* reaction Rh(EtCp)(chd)* → Rh(cyclo[C(CHCH3)CHCHCHCH])(chd)* + H* on Rh(111) precovered with 1.3 (EtCp) per nm², 1.57 nm² cell, chd: 1,3-cyclohexadiene: harmonic transition-state theory on RPBE//rev-vdW-DF2 (remark: may be too fast, as any rise to the separated fragments isn't counted; the reactant is unbound in this method, so this means little) lg(k_fwd/s⁻¹) at 200 °C 6.7, lg(k_fwd/s⁻¹) at 300 °C 7.8, lg(k_fwd/s⁻¹) at 400 °C 8.5
* the reaction BH2N(C(CH3)(NCH3))(CH3)* → Me-amd* + BH2* on Ru(10-11), Me-amd: N,N'-dimethylacetamidinate: harmonic transition-state theory on RPBE//rev-vdW-DF2 (remark: a lower, chelated state may have been missed) lg(k_fwd/s⁻¹) at 200 °C 2.4, lg(k_fwd/s⁻¹) at 300 °C 4.4, lg(k_fwd/s⁻¹) at 400 °C 5.8
* reaction [CH3][N]1[SiH2]2[N]([CH3])[C]12[CH3]* → cyclo[C(CH3)(NCH3)N(CH3)SiH2]* on Ni/Si-terminated NiSi(010) (axes b < a < c): harmonic transition-state theory on RPBE//rev-vdW-DF2 (remark: a bond is so stretched that an adsorbate may be little more than its pieces; further bonds break past the saddle) lg(k_fwd/s⁻¹) at 200 °C 7.7, lg(k_fwd/s⁻¹) at 300 °C 8.7, lg(k_fwd/s⁻¹) at 400 °C 9.5
* dissociation of adsorbed CH4 into adsorbed CH3 and H on Ir(100): harmonic transition-state theory on r2SCAN+rVV10//rev-vdW-DF2 (remark: the same calculation in rev-vdW-DF2 missed its lab check on barriers) lg(k_fwd/s⁻¹) at 200 °C 9.1, lg(k_fwd/s⁻¹) at 300 °C 9.4, lg(k_fwd/s⁻¹) at 400 °C 9.6, log10(k_rev/s⁻¹) at 300 °C, per site at unit coverages 6.0, common logarithm of the reaction probability per molecule striking the surface from the gas at 300 °C -1.4
* Al(N(CH3)2)2(EtCp)(a) → Al(N(CH3)2)(EtCp)(a) + N(CH3)2(a) on aluminum/Ir-terminated IrAl(110): harmonic transition-state theory on RPBE//rev-vdW-DF2 (remark: an adsorbate's ring lies on the surface, and has nearly left its metal) lg(k_fwd/s⁻¹) at 200 °C 2.2, lg(k_fwd/s⁻¹) at 300 °C 4.2, lg(k_fwd/s⁻¹) at 400 °C 5.5, log10(k_rev/s⁻¹) at 300 °C, per site at unit coverages 1.3
* RuAl(110), Al/Ru-terminated: cyclo[C(CH2CH2)CHCHCHCH]* → cyclo[C(CHCH2)CHCHCHCH]* + H*: harmonic transition-state theory on RPBE//rev-vdW-DF2 lg(k_fwd/s⁻¹) at 200 °C 10.7, lg(k_fwd/s⁻¹) at 300 °C 11.0, lg(k_fwd/s⁻¹) at 400 °C 11.3, log10(k_rev/s⁻¹) at 300 °C, per site at unit coverages 5.0
* reaction Si2H6* + F* → SiH3SiH2* + HF* on Si-terminated MnP-type RhSi(011) (axes b < a < c) precovered with 10.1 F per nm², simulation cell of 1.58 nm² in the surface plane: harmonic transition-state theory on rev-vdW-DF2 (remark: this method missed its lab check on clean surfaces' barriers; the surface itself rearranges; an adsorbed state may be short-lived; the layer has a lower arrangement that the search missed; the barrier may be too high, as the path starts above the reactants' lowest state; the layer rearranges into a lower form than its reference; may include a further rebuilding of the surface; a lower path, on which other bonds change too, may exist) log10 of the forward rate constant in s⁻¹ at 200 °C, per site at unit coverages -17.5, log10 of the forward rate constant in s⁻¹ at 300 °C, per site at unit coverages -12.1, log10 of the forward rate constant in s⁻¹ at 400 °C, per site at unit coverages -8.3
* splitting of surface-bound SiHCH3 into surface-bound SiCH3 and one hydrogen adatom on the molybdenum/silicon-terminated (110) face of tetragonal MoSi2: harmonic transition-state theory on RPBE//rev-vdW-DF2 (remark: no saddle was found on the path) lg(k_fwd/s⁻¹) at 200 °C 12.9, lg(k_fwd/s⁻¹) at 300 °C 13.1, lg(k_fwd/s⁻¹) at 400 °C 13.1, log10(k_rev/s⁻¹) at 300 °C, per site at unit coverages 12.9
* chlorine loss from adsorbed Ti(CH3)Cl2 (Ti(CH3)Cl2* → Ti(CH3)Cl* + Cl*) on the Si/Ti-terminated C54-TiSi2(131) slab with bulk axes a < b < c: harmonic transition-state theory on rev-vdW-DF2 (remark: this method missed its lab check on barriers) lg(k_fwd/s⁻¹) at 200 °C 4.2, lg(k_fwd/s⁻¹) at 300 °C 5.6, lg(k_fwd/s⁻¹) at 400 °C 6.6, log10(k_rev/s⁻¹) at 300 °C, per site at unit coverages 4.5
* surface reaction CHCHCCHC_ads → CHCHCCC_ads + H_ads on CoSi2(110), Co/Si termination: harmonic transition-state theory on r2SCAN+rVV10//rev-vdW-DF2 (remark: the same calculation in rev-vdW-DF2 missed its lab check on barriers) lg(k_fwd/s⁻¹) at 200 °C 3.2, lg(k_fwd/s⁻¹) at 300 °C 5.0, lg(k_fwd/s⁻¹) at 400 °C 6.2, log10(k_rev/s⁻¹) at 300 °C, per site at unit coverages 7.4
* HCOOH* → HCOO* + H* on Mo(110) precovered with 1.7 (CH3)3CN/nm², simulation cell of 1.75 nm² in the surface plane: harmonic transition-state theory on RPBE//rev-vdW-DF2 (remark: further bonds break past the saddle) lg(k_fwd/s⁻¹) at 200 °C 9.8, lg(k_fwd/s⁻¹) at 300 °C 10.4, lg(k_fwd/s⁻¹) at 400 °C 10.8, log10(k_rev/s⁻¹) at 300 °C, per site at unit coverages -1.4
* reaction Al(dmap)(CH3)2* → Al(CH3)2* + dmap* on Al/Cu-terminated θ-CuAl2(101), dmap: 1-dimethylamino-2-propoxide: harmonic transition-state theory on optB88-vdW//rev-vdW-DF2 (remark: the same calculation in rev-vdW-DF2 missed its lab check on barriers; DFT didn't follow the whole path) lg(k_fwd/s⁻¹) at 200 °C 4.4, lg(k_fwd/s⁻¹) at 300 °C 5.8, lg(k_fwd/s⁻¹) at 400 °C 6.8, log10(k_rev/s⁻¹) at 300 °C, per site at unit coverages 6.2, common logarithm of the reaction probability per molecule striking the surface from the gas at 300 °C 0.0
* reaction Ni(CH2CHCH2)(Cp)* + H* → Ni(Cp)* + CH3CHCH2* on Al-terminated Ni2Al3(10-11): harmonic transition-state theory on rev-vdW-DF2 (remark: this method missed its lab check on barriers; only an estimate, as no saddle converged) log10 of the forward rate constant in s⁻¹ at 200 °C, per site at unit coverages 0.7, log10 of the forward rate constant in s⁻¹ at 300 °C, per site at unit coverages 2.8, log10 of the forward rate constant in s⁻¹ at 400 °C, per site at unit coverages 4.3, log10(k_rev/s⁻¹) at 300 °C, per site at unit coverages -25.8
* elementary step AlH(CH3)2* + * → AlH(CH3)* + CH3* on Al-terminated NiAl(100): harmonic transition-state theory on optB88-vdW//rev-vdW-DF2 (remark: the same calculation in rev-vdW-DF2 missed its lab check on barriers; the saddle has no imaginary mode on a rigid slab) lg(k_fwd/s⁻¹) at 200 °C 12.7, lg(k_fwd/s⁻¹) at 300 °C 12.7, lg(k_fwd/s⁻¹) at 400 °C 12.7, log10(k_rev/s⁻¹) at 300 °C, per site at unit coverages 5.6, common logarithm of the reaction probability per molecule striking the surface from the gas at 300 °C 0.0
* the reaction Al(Me-amd)(CH3)* → Al(CH3)* + Me-amd* on Co(0001), Me-amd: N,N'-dimethylacetamidinate: harmonic transition-state theory on rev-vdW-DF2 (remark: this method missed its lab check on barriers) lg(k_fwd/s⁻¹) at 200 °C 8.6, lg(k_fwd/s⁻¹) at 300 °C 9.2, lg(k_fwd/s⁻¹) at 400 °C 9.6, log10(k_rev/s⁻¹) at 300 °C, per site at unit coverages 10.5
* reaction Hf(MeCp)2(CH3)* → Hf(MeCp)(CH3)* + (MeCp)* on Hf/N-terminated HfN(100): harmonic transition-state theory on RPBE//rev-vdW-DF2 (remark: DFT didn't follow the whole path) lg(k_fwd/s⁻¹) at 200 °C 7.4, lg(k_fwd/s⁻¹) at 300 °C 8.5, lg(k_fwd/s⁻¹) at 400 °C 9.3, log10(k_rev/s⁻¹) at 300 °C, per site at unit coverages -2.6
* dissociation of adsorbed CH3CH(CH3)OH into adsorbed CH3CH(CH3)O and H on Pt(111): harmonic transition-state theory on optB88-vdW//rev-vdW-DF2 (remark: the same calculation in rev-vdW-DF2 missed its lab check on barriers) lg(k_fwd/s⁻¹) at 200 °C 5.0, lg(k_fwd/s⁻¹) at 300 °C 6.3, lg(k_fwd/s⁻¹) at 400 °C 7.1, log10(k_rev/s⁻¹) at 300 °C, per site at unit coverages 9.7, common logarithm of the reaction probability per molecule striking the surface from the gas at 300 °C -3.5
* Al(C2H5)I2(ads) → Al(C2H5)I(ads) + I(ads) on Al/Cu-terminated η2-CuAl(001) in the b < c < a axis setting: harmonic transition-state theory on r2SCAN+rVV10//rev-vdW-DF2 (remark: the same calculation in rev-vdW-DF2 missed its lab check on barriers) lg(k_fwd/s⁻¹) at 200 °C 8.7, lg(k_fwd/s⁻¹) at 300 °C 9.4, lg(k_fwd/s⁻¹) at 400 °C 9.8, log10(k_rev/s⁻¹) at 300 °C, per site at unit coverages 10.9, common logarithm of the reaction probability per molecule striking the surface from the gas at 300 °C 0.0
* reaction H2* + Cl* → HCl* + H* on Ni-terminated δ-Ni2Si(100) (axes b < a < c) precovered with 5.7 Cl per nm², simulation cell of 1.05 nm² in the surface plane: harmonic transition-state theory on rev-vdW-DF2 (remark: this method missed its lab check on clean surfaces' barriers) log10 of the forward rate constant in s⁻¹ at 200 °C, per site at unit coverages 2.6, log10 of the forward rate constant in s⁻¹ at 300 °C, per site at unit coverages 4.4, log10 of the forward rate constant in s⁻¹ at 400 °C, per site at unit coverages 5.6
* the reaction COOH* → CO2* + H* on Si-terminated ZrSi2(021) (axes c < a < b): harmonic transition-state theory on optB88-vdW//rev-vdW-DF2 (remark: the same calculation in rev-vdW-DF2 missed its lab check on barriers) lg(k_fwd/s⁻¹) at 200 °C 6.9, lg(k_fwd/s⁻¹) at 300 °C 7.9, lg(k_fwd/s⁻¹) at 400 °C 8.5, log10(k_rev/s⁻¹) at 300 °C, per site at unit coverages 4.8
* SiH3Cl* dissociation to SiH2Cl* and H* on the Co/Si-terminated CoSi(100) surface at a preadsorbed CH2CHCH2 coverage of 3.4 nm⁻², simulation cell of 1.17 nm² in the surface plane: harmonic transition-state theory on rev-vdW-DF2 (remark: this method missed its lab check on clean surfaces' barriers; the layer rearranges into a higher form than its reference, and a lower one may exist; it may split as it lands) lg(k_fwd/s⁻¹) at 200 °C 11.7, lg(k_fwd/s⁻¹) at 300 °C 11.9, lg(k_fwd/s⁻¹) at 400 °C 12.1